Simulation summary

At the r2SCAN+rVV10 level, a C atom (in C12H9Co2O6; bonded to O and Co; C-O 1.23 Å, C-Co 1.66 Å) of reacted dicobalt hexacarbonyl tert-butylacetylene (split into C12H9Co2O6 (on N and Si) and H (on N)) on clean β-Si3N4(0001) slab (adsorbed at a surface density of 0.67 × 10¹⁴ per cm²) (remark: the surface is metastable, as it has a lower form; other products may be lower) shows a Δz above the uppermost heavy atom of the adsorbate-free surface of 1.6 Å. According to r2SCAN+rVV10, an F atom (bonded to W, and to Hf of the surface; F-W 1.96 Å, F-surface Hf 2.36 Å) of intact adsorbed WF6 on bare monoclinic-phase HfO2 (001) substrate (adsorbed at a surface density of 0.95 × 10¹⁴ per cm²) (remark: the surface is metastable, as it has a lower form; at best metastable, as a reacted form is lower; a bond of the surface opens) has a Δz above the uppermost heavy atom of the adsorbate-free surface of 0.9 Å. According to r2SCAN+rVV10, an F atom (bonded to Mo; F-Mo 1.85 Å) of intact adsorbed MoF6 on bare wurtzite ZnO(10-10) (coverage 0.75 per nm²) (remark: at best metastable, as a reacted form is lower; a bond of the surface opens) has a Δz above the uppermost heavy atom of the adsorbate-free surface of 3.5 Å. According to r2SCAN+rVV10, a C atom (in C11H10Co2O5; bonded to O and Co; C-O 1.14 Å, C-Co 1.75 Å) of the adsorbed product of the step CCTBA → CO* + C11H10Co2O5* (CCTBA dissociates at its Co-C bond) on bare Pt(111) (coverage 0.94 per nm²) (remark: the program warned about the relaxation's electronic state; the product may have lower forms) has a Δz above the uppermost heavy atom of the adsorbate-free surface of 3.1 Å. According to r2SCAN+rVV10, a Cl atom (bonded to Al, and to Al of the surface; Cl-Al 2.28 Å, Cl-surface Al 2.29 Å) of intact adsorbed AlCl3 on pristine surface of amorphous Al2O3 (adsorbed at a surface density of 0.90 × 10¹⁴ per cm²) (remark: one small patch, and a learned potential made the glass; partly dissociated, with a bond stretched by over 18%; a bond of the surface opens) has a Δz above the uppermost heavy atom of the adsorbate-free surface of 1.8 Å. According to r2SCAN+rVV10, an O atom (bonded to C, and to Al of the surface; O-C 1.33 Å, O-surface Al 1.77 Å; one of 2 alike) of intact adsorbed Mo(CO)6 on clean (10-10)-oriented AlN surface (adsorbed at a surface density of 1.08 × 10¹⁴ per cm²) (remark: a bond of the surface opens) has a Δz above the uppermost heavy atom of the adsorbate-free surface of 1.5 Å. According to r2SCAN+rVV10, an N atom (in C8H24N4Ta; bonded to 2 C and Ta; N-C 1.45 to 1.46 Å, N-Ta 2.04 Å) of the adsorbed product of the step Ta(NMe2)5 → Ta(NMe2)4* + NMe2* on bare Ge(100) in the p(2×2) buckled-dimer reconstruction (adsorbed at a surface density of 0.78 × 10¹⁴ per cm²) (remark: the product may have lower forms) has a Δz above the uppermost heavy atom of the adsorbate-free surface of 4.1 Å. At the r2SCAN+rVV10 level, a C atom (in C8H22N2Si; bonded to 3 C and N; C-C 1.52 to 1.53 Å, C-N 1.54 Å) of reacted SiH2(NHtBu)2 (turned into C8H23N2Si (with H from the slab, on Ru)) on H_fcc/Ru(0001) at θ_H = 1 (adsorbed at a surface density of 0.63 × 10¹⁴ per cm²) (remark: other products may be lower) shows a Δz above the uppermost heavy atom of the adsorbate-free surface of 4.2 Å.